Simulation summary

With GGA-PBE, we obtain for ZrMo3Fe3Sn6 (Cmm2) a near-Fermi-level density of states (DOS, window half-width ≈ 0.4 eV) of 0.669 states/eV per atom, a spin polarisation near the Fermi level of -22.84 % and a largest single-site spin moment (m_max) of 2.474 Bohr magnetons.

With PBE+U, we obtain for LiFeHfO₄ (I4̄m2) a largest single-site spin moment (m_max) of 4.096 Bohr magnetons.

Calculations on IrCoNiSi6 (I4mm) (at 6 GPa) with GGA-PBEsol yield a near-Fermi-level density of states (DOS, window half-width ≈ 0.2 eV) of 0.289 states/eV per atom.

Calculations on TiSnS4 (Imma) (+1% uniaxial strain along [010], other dimensions held) with SevenNet-l3i5 (machine-learned potential) yield an E_strain of 0.459 meV/atom and a uniaxial tensile stress (negative in compression) of 0.638 GPa.

With DFT-LDA, we obtain for GeBi₂Sb₂Te₇ (P3m1) (+2% biaxial strain in the (0001) plane, other dimensions held) (remark: doubtful: the gap is so narrow that the bands may be inverted) an effective mass of electrons of 0.11 m0.

With PBE+D3(BJ), we obtain for NbReSe2Te2 (P-6m2) (at 3 GPa) a near-Fermi-level density of states (DOS, window half-width ≈ 0.2 eV) of 0.939 states/eV per atom.

Calculations on Sn3Si7 (R3m) (-1.6% biaxial strain in the (0001) plane) with PET-OMat-S (machine-learned potential) yield an E_strain of 5.640 meV/atom and an avg. in-plane stress (+ = tension) of -2.353 GPa.

Calculations on HgZnSeTe (R3m) (+2% uniaxial strain along [11-20], other dimensions held) with Stillinger-Weber (force field) yield a lowest optical phonon frequency at Γ (imaginary shown as negative) of 56.09 cm⁻¹.